When substitutional silicon on the gallium site complexed with a missing gallium atom (Si_Ga–v_Ga) in Ga1 N1 (charge -2, C1 symmetry, local vibrational mode: the highest of 6 found about its light atoms, mainly a stretch of N-Si) is calculated with r2SCAN (remark: the defect has a further local mode, which wasn't calculated), the fraction of the mode's kinetic energy on one N atom 1.69 Å from the defect Si atom is 0.72, the fraction of the mode's kinetic energy localized on the defect's Si atom is 0.24 and the angle between the c axis and the displacement of the defect Si atom is 68 deg.